DFT results

Formula	Space group	Case	Functional	Remark	net spin magnetic moment per cell [μB]	Largest atomic spin magnetic moment [μB]
4H-Ge	P6₃/mmc	neutral vacancy (VGe) (site 1 of 2), supercell of 32 atoms	r²SCAN	doubtful	0.110	0.018
trigonal C₆Si₅Sn	P3m1	P-for-C substitution (PC) (site 6 of 6), substituted fraction x = 1/24	GGA-PBEsol	doubtful	0.243	0.007